Calculated properties

compound & symmetry & system & method & remark & result \\
\hline
BiVS4 & P-6m2, #187 & collinear AFM, moments changing sign from one (10-10) plane to the next & PBE+D3(BJ) & - & density of states within about 0.4 eV of the Fermi energy 0.716 states/eV per atom; largest local magnetic moment (spin contribution) 0.449 μB; ΔE with respect to the FM-initialized state -43.20 meV per V atom \\
Ta4Ru2C3N3 & P-62m & -3% biaxial strain in the (10-10) plane & PBE & - & density of states within about 0.4 eV of the Fermi energy 0.520 states/eV per atom; energy relative to the unstrained structure 42.43 meV per atom; half-trace of the in-plane stress tensor (compression negative) -22.12 GPa \\
ordered CuS0.5Se0.5 & P3m1, #156 & (0001) in-plane biaxial strain of -1% & LDA & - & density of states within about 0.4 eV of the Fermi energy 0.313 states/eV per atom; energy relative to the unstrained structure 1.900 meV per atom; half-trace of the in-plane stress tensor (compression negative) -1.774 GPa \\
MoReSn2S8 & P3m1, #156 & ε_biax = -3% in the (0001) plane, all other strains zero & PBE+D3(BJ) & - & density of states within about 0.4 eV of the Fermi energy 0.284 states/eV per atom; energy relative to the unstrained structure 28.41 meV per atom; half-trace of the in-plane stress tensor (compression negative) -8.074 GPa \\
LuMn4Al8 & I4/mmm & at 4 GPa & PBE & - & density of states within about 0.4 eV of the Fermi energy 0.612 states/eV per atom \\
La5Pb3 & P6_3/mcm, #193 & - & PBE & - & density of states within about 0.4 eV of the Fermi energy 1.090 states/eV per atom \\
As2AlB3N6 & P3m1, #156 & - & GFN1-xTB (tight binding) & - & density of states within about 0.4 eV of the Fermi energy 0.217 states/eV per atom \\
Nb5Ge3 & I4/mcm & -4.5% biaxial strain in the (110) plane, other dimensions held & LDA & - & density of states within about 0.4 eV of the Fermi energy 0.424 states/eV per atom \\
Fe2Co6NiSi3 & I4/mmm, #139 & +1% strain applied along the [100] axis & vdW-DF-cx & - & density of states within about 0.4 eV of the Fermi energy 0.928 states/eV per atom; electron spin polarization in an energy window around EF -45.35 %; largest local magnetic moment (spin contribution) 2.755 μB \\
NbSiC2 & R3m, #160 & Pm ordered phase, 50% dissimilar pairs & PBEsol & - & density of states within about 0.4 eV of the Fermi energy 0.414 states/eV per atom \\
VSiC2 & Pm & - & PBEsol & - & density of states within about 0.4 eV of the Fermi energy 0.299 states/eV per atom \\
Pd6GeSi5 & P4mm & - & PBEsol & - & density of states within about 0.4 eV of the Fermi energy 0.247 states/eV per atom \\
Si6CGe5 & P3m1 & -1.5% biaxial strain in the (0001) plane & PBE & - & density of states within about 0.4 eV of the Fermi energy 0.088 states/eV per atom \\
CrWN2 & P-6m2, #187 & - & rSCAN & - & density of states within about 0.4 eV of the Fermi energy 0.582 states/eV per atom; electron spin polarization in an energy window around EF 74.51 % \\
ordered Zr0.5Ti0.5Si2 & Pmmn, #59 & (010) in-plane biaxial strain of +1% & r2SCAN & - & density of states within about 0.4 eV of the Fermi energy 0.253 states/eV per atom; energy relative to the unstrained structure 2.318 meV per atom; half-trace of the in-plane stress tensor (compression negative) 2.471 GPa \\
CoNi3Si8 & R-3m, #166 & +2% strain applied along the [100] axis & PBE & - & density of states within about 0.4 eV of the Fermi energy 0.209 states/eV per atom \\
In4Al2N3As3 & Pmm2, #25 & (001) in-plane biaxial strain of -3% & PBE & - & density of states within about 0.4 eV of the Fermi energy 0.210 states/eV per atom \\
Ni12CdAl3 & P4/mmm, #123 & - & PBEsol & - & density of states within about 0.4 eV of the Fermi energy 0.971 states/eV per atom; electron spin polarization in an energy window around EF -35.69 %; largest local magnetic moment (spin contribution) 0.334 μB \\
Ti3Ta2Nb2N7 & R3m, #160 & at p = 12 GPa & PBE & - & density of states within about 0.4 eV of the Fermi energy 0.413 states/eV per atom \\
Ta3W2Cr3N4 & P4mm & - & LDA & - & density of states within about 0.4 eV of the Fermi energy 0.391 states/eV per atom \\
MgCoO2 & Pmmm, #47 & (100) in-plane biaxial strain of -2% & LDA & doubtful & density of states within about 0.4 eV of the Fermi energy 0.813 states/eV per atom \\
Ga4Al4N7As & Pm & at 3 GPa & PBE & - & density of states within about 0.4 eV of the Fermi energy 0.054 states/eV per atom \\
Mo3P & I-42m, #121 & - & AM05 & - & density of states within about 0.4 eV of the Fermi energy 0.683 states/eV per atom \\
Re4S4Se3Te & P3m1, #156 & - & LDA & - & density of states within about 0.4 eV of the Fermi energy 0.785 states/eV per atom; largest local magnetic moment (spin contribution) 0.001 μB \\